Within r2SCAN, SrTl<sub>2</sub> (P6<sub>3</sub>/mmc, #194) is found to have a ΔH<sub>f</sub> of -0.45 eV atom⁻¹. Y<sub>2</sub>Zn<sub>2</sub>TaN<sub>5</sub> (P1, #1) was studied in r2SCAN, where its ΔH<sub>f</sub> equals -1.16 eV atom⁻¹. Within r²SCAN+rVV10, Cr<sub>2</sub>Sn<sub>2</sub>S<sub>5</sub> (P-1, #2) is found to have a ΔH<sub>f</sub> of -0.76 eV atom⁻¹. Within r2SCAN, La<sub>3</sub>Ru<sub>7</sub> (Pnma, #62) is found to have a ΔH<sub>f</sub> of -0.07 eV atom⁻¹.